Calculated properties

Mg2AlSbN4 (space group Pmn2_1), under uniaxial strain of -0.75% in the [001] direction by PET-OMat-S+D3(BJ) (machine-learned potential) -> energy relative to the unstrained cell 0.475 meV/atom, uniaxial stress, positive in tension -1.531 GPa
Hg3ZnTe4 (space group R3m) by CHGNet 0.3.0 (machine-learned potential) -> volume 34.8 Å³/atom
zincblende HgS, under uniaxial strain of +3.6% in the [110] direction by DFT-PBEsol -> reflectance at 589 nm 31.01 %, refractive index at 589 nm 3.182, extinction coefficient at 589 nm 0.980, refractive index at 193 nm 2.124, extinction coefficient at 193 nm 1.225 [observed: unstrained HgS (F-43m): refractive index 3.37 (at 589 nm, 4-coordinate polymorph)]
Ge2SnSiO8 (space group Pmmm), under uniaxial strain of -2% in the [001] direction by DFT-HSE06 -> calculated band gap 3.73 eV
Ni7Pd9 (space group I4/mmm) by DFT-r2SCAN (remark: doubtful: the run may have ended in a false, metastable or unconverged electronic or spin state) -> density of states within about 0.4 eV of the Fermi level 1.256 states/eV per atom, spin polarisation near the Fermi level -16.05 %, largest spin moment on one atom 1.018 μB
V3Cr4 (space group R-3), -0.5% uniaxial strain along [0001] by SG4 -> density of states within about 0.4 eV of the Fermi level 0.894 states/eV per atom
Ba3FeSn2O9 (space group P-3m1), at 2.5 GPa by AM05 -> magnetic moment 0.27 μB/atom
pyrite-type GeO2 by DFT-r2SCAN -> bulk modulus 281 GPa [observed: GeO2 (rutile, P42/mnm): bulk modulus 265 GPa]
SbAs3Se6 (space group P2_1/m), under uniaxial strain of -0.8% in the [100] direction by MN15 -> calculated smallest direct gap 2.469 eV
Fe4ZnGa (space group C2/m), magnetic configuration: parallel by DFT (LDA) -> density of states within about 0.4 eV of the Fermi level 0.661 states/eV per atom, spin polarisation near the Fermi level 0.84 %, largest spin moment on one atom 2.055 μB
Li2YScS4 (space group P2/m), keeping the Li2YScSe4 lattice by WC -> calculated band gap 1.86 eV
La9Rh2Sn3 (space group P-3m1) by vdW-DF-cx -> density of states within about 0.4 eV of the Fermi level 0.948 states/eV per atom